Calculated properties

When monoclinic GaInZnAsPS (space group Cm) is calculated with r2SCAN, the bulk modulus is 70 GPa.

When MgGa2WO4Se2 (space group P3m1) is calculated with r2SCAN+rVV10, the bulk modulus is 70 GPa.

When monoclinic Ba₃Sb (space group C2/m) is calculated with r2SCAN+rVV10, the bulk modulus is 15 GPa.

When hexagonal Al₁₀As₄S₉ (space group P6₃) is calculated with r2SCAN+rVV10, the bulk modulus is 43 GPa.

When rhombohedral Bi₃YGe₃Se₉S₃ (space group R3c) is calculated with r2SCAN, the bulk modulus is 34 GPa.

When rhombohedral Pt₄Ge₃SiTe₄ (space group R3) is calculated with r2SCAN+rVV10, the bulk modulus is 129 GPa.

When half-Heusler IrNbGe (space group F4̄3m) is calculated with r2SCAN, the bulk modulus is 206 GPa.

We ran PBEsol on orthorhombic Ag₈Ba (space group Imm2) and found that its bulk modulus is 75 GPa.

When orthorhombic Ga₂ZnIr₄Ge₃ (space group P2₁2₁2) is calculated with r2SCAN, the bulk modulus is 185 GPa.

We ran r2SCAN on orthorhombic ZnPbO₂ (space group Pbca) and found that its bulk modulus is 53 GPa.

When orthorhombic TaYB₄ (space group Pbam) is calculated with r2SCAN, the bulk modulus is 216 GPa.

When triclinic Bi₄Pb₇Te₁₁Se₂ (space group P1̄) is calculated with r2SCAN+rVV10, the bulk modulus is 32 GPa.

When Fe5Ge6Te6 (space group P-3m1) is calculated with r2SCAN, the bulk modulus is 32 GPa.

When rhombohedral Ag₄CaSb₂ (space group R3̄m) is calculated with r2SCAN, the bulk modulus is 59 GPa.

When Mg3H2O2 (space group R-3m) is calculated with r2SCAN+rVV10, the bulk modulus is 55 GPa.

As measured, FeGdO3 (Pnma) has a bulk modulus of 182 GPa (FeGdO3-type perovskite, isothermal, from high-pressure compression). We ran r2SCAN on gadolinium orthoferrite (FeGdO₃) and found that its bulk modulus is 190 GPa.

When tetragonal Ni₂SrSb₄ (space group I4/mmm) is calculated with r2SCAN, the bulk modulus is 60 GPa.

We ran r2SCAN+rVV10 on tetragonal Ni₅SbTe₂ (space group I4/mmm) and found that its bulk modulus is 50 GPa.

We ran r2SCAN+rVV10 on half-Heusler HfCoBi (space group F-43m) and found that its bulk modulus is 141 GPa.

When hexagonal GaAuMg (space group P6̄2m) is calculated with r2SCAN+rVV10, the bulk modulus is 91 GPa.

We ran r2SCAN+U on monoclinic V₃CrAl₂O₁₂ (space group C2/m) and found that its bulk modulus is 172 GPa.

We ran r2SCAN on tetragonal SnLa₂Te (space group P4/mmm) and found that its bulk modulus is 53 GPa.

When trigonal V₄Nb₂O₉ (space group P3̄c1) is calculated with r2SCAN+U, the bulk modulus is 177 GPa.

When orthorhombic PdSiSe (space group Pca2₁) is calculated with r2SCAN+rVV10, the bulk modulus is 121 GPa.

When KGeSb (space group Pnma) is calculated with r2SCAN+rVV10, the bulk modulus is 14 GPa.

When tetragonal GaCuCl₄ (space group P4̄2c) is calculated with r2SCAN+D4, the bulk modulus is 17 GPa.

When tetragonal Al₅SbTe₂ (space group I4̄2m) is calculated with r2SCAN+rVV10, the bulk modulus is 47 GPa.

We ran r2SCAN on cubic AlSrO₃ (space group Pm3̄m) and found that its bulk modulus is 167 GPa.

In experiments on Al2FeO4 (hercynite spinel), the bulk modulus is 210.3 GPa (adiabatic). When tetragonal Al₂FeO₄ (space group I4₁/amd) is calculated with r2SCAN+U, the bulk modulus is 206 GPa.

As measured, V2O5 (Pmmn) has a bulk modulus of 50 GPa. When tetragonal V₂O₅ (space group P4₂/m) is calculated with r2SCAN+U, the bulk modulus is 74 GPa.

When orthorhombic Cu₃LaSr₂O₆ (space group Cmcm) is calculated with r2SCAN, the bulk modulus is 105 GPa.

When rhombohedral OsRuNaKO₆ (space group R3̄) is calculated with r2SCAN+rVV10, the bulk modulus is 113 GPa.